According to r²SCAN, Y2AsS in R-3m has an electrical resistivity of a square nanowire 8 nm wide at 300 K (r2SCAN, with any SOC correction) of 38.5 μΩ-cm, a Drude relaxation time at 300 K (r2SCAN, with any spin-orbit correction) of 11.1 fs, a ρph(77 K) from Ziman's formula (r2SCAN, with any SOC correction) of 2.47 μΩ-cm, a plasma frequency (r2SCAN, with any SOC correction) of 5.00 eV, a temperature coefficient of the phonon-limited resistivity at 300 K (r2SCAN, with any spin-orbit correction) of 0.368 % per K and a ρ_max/ρ_min over directions (r2SCAN, SOC-corrected where applicable) of 1.16.

At the r²SCAN level, KNa8Ag4 in I4/mmm shows an electrical resistivity of a square nanowire 8 nm wide at 300 K (r2SCAN, with any SOC correction) of 12.4 μΩ-cm, a Drude relaxation time at 300 K (r2SCAN, with any spin-orbit correction) of 22.7 fs, a resistivity due to phonon scattering at 77 K, calculated with Ziman's formula of 1.94 μΩ-cm, a plasma frequency (r2SCAN, with any SOC correction) of 4.94 eV, a temperature coefficient of the phonon-limited resistivity at 300 K (r2SCAN, with any spin-orbit correction) of 0.342 % per K and a ρ_max/ρ_min over directions (r2SCAN, SOC-corrected where applicable) of 3.43.

According to r²SCAN, Cs3Ag7 in Cmmm has an electrical resistivity of a square nanowire 8 nm wide at 300 K (r2SCAN, with any SOC correction) of 59.7 μΩ-cm, a Drude relaxation time at 300 K (r2SCAN, with any spin-orbit correction) of 12.9 fs, a ρph(77 K) from Ziman's formula (r2SCAN, with any SOC correction) of 11.75 μΩ-cm, a plasma frequency (r2SCAN, with any SOC correction) of 2.75 eV, a temperature coefficient of the phonon-limited resistivity at 300 K (r2SCAN, with any spin-orbit correction) of 0.338 % per K and a resistivity anisotropy ρ_max/ρ_min of 1.93.

At the r²SCAN level, Y4N3 in R-3m shows an electrical resistivity of a square nanowire 8 nm wide at 300 K (r2SCAN, with any SOC correction) of 42.5 μΩ-cm, a Drude relaxation time at 300 K (r2SCAN, with any spin-orbit correction) of 20.4 fs, a ρph(77 K) from Ziman's formula (r2SCAN, with any SOC correction) of 2.26 μΩ-cm, a plasma frequency (r2SCAN, with any SOC correction) of 2.84 eV, a temperature coefficient of the phonon-limited resistivity at 300 K (r2SCAN, with any spin-orbit correction) of 0.437 % per K and a resistivity anisotropy ρ_max/ρ_min of 6.03.

At the r²SCAN level, Mo2GaC MAX phase shows an electrical resistivity of a square nanowire 8 nm wide at 300 K (r2SCAN, with any SOC correction) of 32.4 μΩ-cm, a Drude relaxation time at 300 K (r2SCAN, with any spin-orbit correction) of 5.6 fs, a ρph(77 K) from Ziman's formula (r2SCAN, with any SOC correction) of 4.34 μΩ-cm, a plasma frequency (r2SCAN, with any SOC correction) of 5.24 eV, a temperature coefficient of the phonon-limited resistivity at 300 K (r2SCAN, with any spin-orbit correction) of 0.392 % per K and a ρ_max/ρ_min over directions (r2SCAN, SOC-corrected where applicable) of 2.94.

At the r²SCAN level, C40 TiSi2 in P6_222 shows an electrical resistivity of a square nanowire 8 nm wide at 300 K (r2SCAN, with any SOC correction) of 23.7 μΩ-cm, a Drude relaxation time at 300 K (r2SCAN, with any spin-orbit correction) of 14.1 fs, a resistivity due to phonon scattering at 77 K, calculated with Ziman's formula of 0.87 μΩ-cm, a plasma frequency (r2SCAN, with any SOC correction) of 5.04 eV, a temperature coefficient of the phonon-limited resistivity at 300 K (r2SCAN, with any spin-orbit correction) of 0.424 % per K and a ρ_max/ρ_min over directions (r2SCAN, SOC-corrected where applicable) of 1.41.

According to r²SCAN, TiNbAlC in P-3m1 has an electrical resistivity of a square nanowire 8 nm wide at 300 K (r2SCAN, with any SOC correction) of 26.3 μΩ-cm, a Drude relaxation time at 300 K (r2SCAN, with any spin-orbit correction) of 23.4 fs, a ρph(77 K) from Ziman's formula (r2SCAN, with any SOC correction) of 1.60 μΩ-cm, a plasma frequency (r2SCAN, with any SOC correction) of 3.23 eV, a phonon-limited TCR at 300 K of 0.436 % per K and a ρ_max/ρ_min over directions (r2SCAN, SOC-corrected where applicable) of 7.92.

At the r²SCAN level, Zr3Tc2In in P4/mmm shows an electrical resistivity of a square nanowire 8 nm wide at 300 K (r2SCAN, with any SOC correction) of 33.3 μΩ-cm, a Drude relaxation time at 300 K (r2SCAN, with any spin-orbit correction) of 12.5 fs, a ρph(77 K) from Ziman's formula (r2SCAN, with any SOC correction) of 3.26 μΩ-cm, a plasma frequency (r2SCAN, with any SOC correction) of 4.17 eV, a temperature coefficient of the phonon-limited resistivity at 300 K (r2SCAN, with any spin-orbit correction) of 0.365 % per K and a resistivity anisotropy ρ_max/ρ_min of 2.80.